Computed values

TiCo6Ge6 in No. 191
functional: DFT-r2SCAN
theoretical density: 8.50 g cm⁻³
energy relative to competing phases: 76 meV atom⁻¹
cohesive energy per atom: 4.48 eV per atom
total DOS at the Fermi energy: 0.40 per eV per atom

Sc4Bi3Se in No. 65
functional: r2SCAN+rVV10
theoretical density: 7.32 g cm⁻³
energy relative to competing phases: 43 meV atom⁻¹
cohesive energy per atom: 4.47 eV per atom
total DOS at the Fermi energy: 0.33 per eV per atom

thortveitite-type Ca2As2O7
functional: DFT-r2SCAN
theoretical density: 3.59 g cm⁻³
energy relative to competing phases: 9 meV atom⁻¹
cohesive energy per atom: 4.98 eV per atom

LaPrMn4Si4 in No. 123
functional: DFT-r2SCAN
theoretical density: 5.55 g cm⁻³
energy relative to competing phases: -1 meV atom⁻¹
total DOS at the Fermi energy: 0.48 per eV per atom

Cu2InGaTe4 in No. 82
functional: r2SCAN+rVV10
theoretical density: 6.02 g cm⁻³
energy relative to competing phases: 4 meV atom⁻¹
cohesive energy per atom: 3.32 eV per atom

FeOBr in Pmmn
functional: r2SCAN+U+rVV10
theoretical density: 4.66 g cm⁻³
energy relative to competing phases: 16 meV atom⁻¹

Y5Ru19P12 in No. 189
functional: DFT-r2SCAN
theoretical density: 8.54 g cm⁻³
energy relative to competing phases: -33 meV atom⁻¹
cohesive energy per atom: 5.96 eV per atom
total DOS at the Fermi energy: 0.42 per eV per atom

YAl in No. 221
functional: DFT-r2SCAN
theoretical density: 4.12 g cm⁻³
energy relative to competing phases: 41 meV atom⁻¹
cohesive energy per atom: 4.29 eV per atom
total DOS at the Fermi energy: 0.32 per eV per atom
expt.: YAl (Cmcm): density = 3.921 g/cm³ (X-ray density)